[r2SCAN+rVV10 with PBEsol's Born charges and ε∞] rutile TiO2 with 2 Al for Ti and 1 O vacancy in 8 formula units, lowest arrangement found, (101) film clamped to the lattice of SnO2, space group P1, the ideal rutile cell's axes, single domain at 0 K and fixed strain (remark: this method missed its lab check; the cell is polar, so this may be a frozen ferroelectric's response; undoped rutile TiO2 comes out much too soft): lowest principal static permittivity = 17.5, middle principal static permittivity = 45.1, highest principal static permittivity = 126
[r2SCAN with semicore states] a-InGaZnO (In:Ga:Zn = 2:1:2), O atom (bonded to 2 In and 2 Zn at 1.91 to 2.26 Å), undefected host, quenched structure no. 3 (remark: such values missed their lab check; a learned potential made the glass): quadrupole coupling C_Q of ¹⁷O = 2.35 MHz
[optB88-vdW//rev-vdW-DF2] adsorbed SiH2Br on Si–Ti-terminated C54-TiSi2(131) (lattice constants ordered a < b < c) (remark: the same calculation in rev-vdW-DF2 missed its lab check): formation energy (against SiH4(g), HBr(g) and H2(g)) = -2.47 eV
[r2SCAN+rVV10//rev-vdW-DF2] AlH(CH3)2 adsorbed on Al/Ni-terminated NiAl(110) precovered with 8.5 CO per nm², 0.94 nm² cell (remark: the same calculation in rev-vdW-DF2 missed its lab check on clean surfaces; it binds differently on the clean surface): change in adsorption energy from the clean surface (positive if weaker) = 1.07 eV